DFT results

According to SevenNet-l3i5 (machine-learned potential), C6 Nb1 Ta3 Ti2 [Pm] has a lowest optical phonon frequency at Γ (imaginary shown as negative) of 92.17 cm-1.

According to DFT (PBE), Cd1 Pb1 Se1 Te1 [R3m] (-2.4% equibiaxial strain in (10-10)) has a unit-cell edge length c of 20.77 angstrom, a mass per unit volume of 7.610 g/cc, a nearest-neighbor distance averaged over all atoms of 2.947 angstrom, a shortest Te–neighbor distance in the first coordination shell of 2.998 angstrom, a longest Te bond length in the first coordination shell of 3.284 angstrom and an out-of-plane strain normal to (10-10) of 2.979 %.

According to r2SCAN+rVV10, a two-dimensional crystal of Ge1 Sb2 Te4 (remark: doubtful) has an E_vac − E_CBM of 4.69 eV.

At the WC level, Ba1 S4 Sc2 Zr1 [C2/m] (+1.5% equibiaxial strain in (001)) shows an electronic DOS in a window of about ±0.2 eV centered on the Fermi energy of 0.439 states/eV per atom.

At the LAK level, Al2 La1 O6 Sc1 [P3m1] (remark: doubtful: it includes the strain energy of another functional's geometry) shows an E_form of -3.01 eV per atom.

At the DFT (PBEsol) level, Cr2 N4 Ti1 Zr1 [P2/m] shows a mass per unit volume of 6.543 g/cc, a nearest-neighbor distance averaged over all atoms of 2.082 angstrom, a unit-cell parameter a of 4.998 angstrom, a b of 3.065 angstrom, a unit-cell edge length c of 5.298 angstrom and a lattice angle β of the conventional cell of 110.7 deg.

At the PET-MAD-S 1.6 (machine-learned potential) level, Mo1 Si1 V1 [P-62m] (under 3 GPa) shows a cell volume per atom of 13.8 A^3/atom.

According to SevenNet-0 (machine-learned potential), As3 In6 P1 Sb2 [P3m1] (+1.2% equibiaxial strain in (0001)) has an E_strain of 1.581 meV/atom and a half-trace of the in-plane stress tensor (compression negative) of 0.847 GPa.